## Al3Co5 (Cmmm)
r2SCAN, from the Fermi surface results
directionally averaged Drude plasma energy: 4.67 eV

## Zn2TiSnN4 (Pmn21), (010) surface
r2SCAN+rVV10 results
ionization potential: 5.87 eV

## Au2TbCa2As2 (R-3m), (01-18)-oriented surface
r²SCAN results
γ_surf: 0.55 J/m²

## Ga4BeLiAs5 (I-4)
r²SCAN results
calculated band gap: 1.37 eV

## AlW2B4 (Immm)
r²SCAN results
bulk modulus K: 300 GPa

## BaCa4Si2N6 (C2/c)
r²SCAN results
E_form: -1.27 eV per atom

## Be2Cd5O7 (Cc)
r²SCAN results
rigidity modulus: 35 GPa
Young's modulus E: 96 GPa

## Ir2BaB2 (I4/mmm), face: (0 0 1)
r²SCAN results
weighted surface energy γ̄ (Wulff shape): 1.32 J/m²
Wulff area fraction of the main facet family: 29 %
equilibrium morphology flatness: 1.65
elongation of the equilibrium crystal habit: 1
degree of sphericity of the equilibrium crystal habit: 0.91
formation energy at a particle size of 5 nm: -0.412 eV per atom

## TcBi3Ag20OF31 (Cm)
r²SCAN results
ρ: 7.04 g/cc
signed distance to the hull of all other phases (positive above): 35 meV per atom
cohesive energy Ec: 3.32 eV per atom

## Re2W3C4 (P6_3/mmc), neutral C vacancy
r²SCAN results
net magnetic moment of the vacancy supercell relative to the pristine supercell: 0.00 Bohr magnetons

## Na2PdBr2Cl2 (Cmce), S on Cl's site
r2SCAN+rVV10, against HSE06's band edges results
EA − EV of the dopant: 1.18 eV
depth of the deepest CTL from the closest band edge: 1.12 eV

## GaZn2PN4 (I-4)
HSE06 results
calculated smallest direct gap: 4.41 eV
calculated energy gap including spin-orbit interaction: 3.88 eV

## Ba2GaTaO6 (Fm-3m), K on Ba's site
the study of a defect in DD-RSH-CAM (with r2SCAN's lattice and size correction) results
EC − ED (DD-RSH-CAM): 5.74 eV
acceptor charge transition level (CTL) of the defect above EV in DD-RSH-CAM: 1.32 eV
deepest defect level from the nearest band edge (DD-RSH-CAM): 1.32 eV

## SrHPO4 (P212121)
HSE06 results
mean atomic volume: 12.7 Å³ per atom

## SnLu2S4 (Fd-3m)
r2SCAN+rVV10 results
mean atomic volume: 25.9 Å³ per atom

## Ni7Ge3 (C2/m)
r²SCAN results
bulk modulus K: 192 GPa

## Ga2Ni (Fm-3m)
r²SCAN results
rigidity modulus: 43 GPa
Young's modulus E: 115 GPa

## CrAuO2 (R-3m)
HSE06 results
calculated smallest direct gap: 2.78 eV
calculated energy gap including spin-orbit interaction: 2.13 eV

## Li4P2Se6 (P-31m)
HSE06 results
calculated band gap: 2.40 eV

## Al3NiFe3Mn (R-3m)
r²SCAN results
ρ: 6.18 g/cc
signed distance to the hull of all other phases (positive above): 109 meV per atom
cohesive energy Ec: 4.32 eV per atom
density of states at the Fermi energy: 0.55 per eV per atom

## HgMgAgTlSe4 (I-4), (100)-oriented surface
r²SCAN results
γ_surf: 0.43 J/m²

## CsBaTa3Ru8In2Sn5 (Pmm2)
r2SCAN+rVV10 results
remark: the magnetic order is undecided
net spin moment: 0.01 μ_B/atom

## MnFe3Al2 (Cmmm)
r²SCAN results
E_form: -0.17 eV per atom

## La3CTe (Pnma)
GGA-PBEsol results
calculated band gap: 0.00 eV

## SrCN2 (I4/mcm), (100)-oriented surface
r²SCAN results
γ_surf: 0.69 J/m²

## V32N3 (P2/m)
r²SCAN results
mean atomic volume: 12.6 Å³ per atom

## YAuO2 (R-3m)
r²SCAN results
net spin moment: 0.00 μ_B/atom

## NASICON-type NaMo2P3O12, (01-12)-oriented surface
r²SCAN results
r2SCAN-calculated energy of nondissociative adsorption of H2: -0.43 eV

## V17S32 (P1)
r²SCAN results
largest atom-resolved magnetic moment: 1.72 Bohr magnetons
volume magnetization μ0M: 0.27 T
energy change from FM to the most stable non-FM ordering: 7 meV per magnetic atom

## BaPbAl4O14B4 (P-1)
r²SCAN results
mean atomic volume: 12.7 Å³ per atom

## V7Ge4 (P6_3/mmc)
r²SCAN results
mean atomic volume: 14.2 Å³ per atom

## Mn2FeRh4Pb (Pmmn), (001) surface
RPBE results
DFT (RPBE) adsorption energy for O*: 0.49 eV